uncovered Ru(0001) vs. AlN(0001) with fractional coverages of 0.75 for NH<sub>2</sub> and 0.25 for NH<sub>3</sub> on the outermost Al sites, initial uptake of tricarbonyl(trimethylenemethane)ruthenium after the inhibitor butanal (100 Pa; a full layer wherever it stays), precursor partial pressure 10 Pa by transition-state theory on rev-vdW-DF2//r2SCAN+rVV10 (no better than guessing on published processes) (remark: this method missed its lab check on sticking probabilities; first steps on ideal surfaces, not a film's selectivity; this approach missed its lab check on selectivity; uptake on AlN is rough; uptake on Ru(0001) may be too high) → base-10 logarithm of the uptake rate on Ru(0001) relative to AlN at 150 °C 7.8, base-10 logarithm of the uptake rate on Ru(0001) relative to AlN at 250 °C 6.0, base-10 logarithm of the uptake rate on Ru(0001) relative to AlN at 350 °C 4.8